We ran HSE06 hybrid DFT on a Ga vacancy complexed with a Hf-on-In substitution (V_Ga–Hf_In) in IGZO in No. 10 (cation-ordered structure, lowest-energy configuration for each charge state) (remark: the supercell may bias an open shell's anisotropy; not checked against measurements) and found that its ε(-1/-2) − E_VBM at ΔV/V = -1.5% (hydrostatic) is 1.422 eV, its ε(-1/-2) − E_VBM at ΔV/V = +1.5% (hydrostatic) is 1.450 eV, its (-1/-2) charge transition level above the VBM at -2% biaxial strain in the (001) plane is 1.616 eV, its (-1/-2) charge transition level above the VBM at +2% biaxial strain in the (001) plane is 1.235 eV, its (-1/-2) charge transition level above the VBM at -1% strain under uniaxial stress along [100] is 1.454 eV and its (-1/-2) charge transition level above the VBM at +1% strain under uniaxial stress along [100] is 1.422 eV.
We ran CCSD(T)//ωB97X-D3(BJ) on the gas-phase dissociative ionization e⁻ + SiFCl2Br → SiFCl2 + Br⁺ + 2 e⁻ (remark: not checked against measurements) and found that its 0 K thermochemical limit for the reaction is 15.71 eV.
When the reaction O-H* + SiMe(NMe2)3 → O-SiMe(NMe2)2* + HNMe2 (SiMe(NMe2)3 = tris(dimethylamino)(methyl)silane) on model SiOCH: methylated a-SiO2, 2.8 Si-CH3 nm⁻², 1.4 OH nm⁻² (surface cell area 1.45 nm², p = 10 Pa) is calculated with transition-state theory on rev-vdW-DF2//r2SCAN+rVV10 (remark: this method missed its lab check on sticking probabilities; one patch of a glass that a learned potential made; the slab may have a lower form), the Arrhenius activation energy for reaction from the adsorbed state (250 °C) is 0.64 eV, the log10 of the surface reaction rate constant relative to the adsorbed state, k in s⁻¹, T = 250 °C is 4.5, the log10 of the reverse rate constant in s⁻¹ at 250 °C is -1.3 and the log10 of the reaction probability per surface collision at 250 °C is -6.9.
When C in place of O near the interface of amorphous SiO2 atop amorphous InGaZnO4 in model 2 (at a depth of 2.0 Å in amorphous InGaZnO4 from interface 1) is calculated with r2SCAN meta-GGA (remark: one site in one model; one charge is only metastable; the glass itself may hold the carrier; includes a wider rearrangement of the stack; the same calculation in HSE06 missed its lab check), the ε(+1/0) − E_VBM, a-InGaZnO4 is 1.91 eV.
When an isolated pair of neutral Nb and Pt atoms (lowest electronic state found, relative to the separate atoms) is calculated with scalar-relativistic Hartree-Fock (remark: not checked against measurements; lacks spin-orbit coupling, which matters here), the pair interaction energy at an interatomic distance of 1.8 Å is 4.285 eV and the pair interaction energy at an interatomic distance of 2 Å is 1.011 eV.
We ran transition-state theory on rev-vdW-DF2//r2SCAN+rVV10 on the reaction Ru(EtCp)2 → C14H17Ru* + H* (by C-H scission; Ru(EtCp)2 = bis(ethylcyclopentadienyl)ruthenium) at a full inhibitor layer of trichloro(propyl)silane (bound by Si(nPr)Cl3 → SiC3H7Cl* + 2 Cl*; 1.3 per nm²), less one molecule per cell, on clean Ru(0001) surface (surface cell area 1.57 nm², p = 10 Pa) (remark: not checked against measurements; assumes that the H is carried off; with estimated vibrations) and found that its log10 of the net rate per site in s⁻¹ at 150 °C, ignoring competing reactions is 4.2, its log10 of the net rate per site in s⁻¹ at 250 °C, ignoring competing reactions is 4.1 and its log10 of the net rate per site in s⁻¹ at 350 °C, ignoring competing reactions is 4.1.
When polar orthorhombic (Pca21) ZrO2 with Pb on 9.38% of the cation sites and compensating vacancies on 4.69% of the O sites (stress-free, one quasi-random Zr29Pb3O61 cell, single domain, axis 1 the long one and 3 along the polarization as counted from fluorite) is calculated with r2SCAN+rVV10, the clamped-ion term e33^(0) is 0.63 C/m², the internal-strain part of the piezoelectric stress constant e33 is -2.28 C/m² and the frozen-ion elastic constant C33 is 384 GPa.
We ran harmonic transition-state theory on rev-vdW-DF2 on the reaction AlH(CH3)2Cl* → AlH(CH3)2* + Cl* on Al/Ir-terminated IrAl(110) (remark: this method missed its lab check on barriers; a bond is so stretched that an adsorbate may be little more than its pieces) and found that its log₁₀ of the forward rate constant kf (s⁻¹) at 200 °C is 9.5, its log₁₀ of the forward rate constant kf (s⁻¹) at 300 °C is 10.1, its log₁₀ of the forward rate constant kf (s⁻¹) at 400 °C is 10.6 and its log₁₀(k_−1/s⁻¹), reverse step, per site with θ = 1 for each reacting adsorbate, T = 300 °C is 10.0.
We ran rev-vdW-DF2//r2SCAN+rVV10 on the reaction [C3H4F3S]* + MoO2Cl2 → Cl* + [C3H4F3S]MoO2Cl at a full inhibitor layer of CF3C2H4SH (bound by CF3C2H4SH + OH* → C3H4SF3* + H2O; 2.7 per nm²), less one molecule per cell, on a-Al2O3 with an OH site density of 7.2 sites/nm² (supercell area of 1.11 nm²) (remark: not checked against measurements; one patch of a glass that a learned potential made; other bonds change too; the slab has a lower form) and found that its E(separated products) − E(separated reactants) is -0.11 eV.
We ran ωB97X-D3(BJ) on the reactant-side complex (gas-phase ligand exchange, IrF6 + Al(C2H5)3 → Ir(C2H5)F5 + Al(C2H5)2F) (quartet spin state) and found that its distance between the Ir and F atoms whose bond is broken in the reaction is 2.00 Å, its Mayer bond order for the iridium–fluorine bond that undergoes cleavage in the reaction is 0.45, its distance between the Al and C atoms whose bond is broken in the reaction is 1.95 Å, its Mayer bond order for the aluminum–carbon bond that undergoes cleavage in the reaction is 1.10, its separation of the iridium and carbon atoms between which the reaction forms a bond is 4.09 Å and its Mayer bond order of the Ir–C bond formed in the reaction is 0.00.
When Ga12PdLu4 in No. 229 (relaxed using the r2SCAN functional) is calculated with r2SCAN meta-GGA, the mean Fermi velocity vF is 7.37 ×10⁵ m/s.
When the reaction Rh(acac)3* → Rh(CH3C(O)CHC(CH2)O)(acac)2* + H* on Rh(111) precovered with 5.7 CO per nm² (1.57 nm² cell, acac: acetylacetonate) is calculated with rev-vdW-DF2, the C-H bond length in the transition state (breaking bond) is 1.44 Å, the ν_imag of the transition state (magnitude, slab frozen) is 669 1/cm, the Bader charge on the adsorbate in the transition state (net) is -0.16 e and the ΔE_ZPE‡ for the forward reaction is -0.13 eV.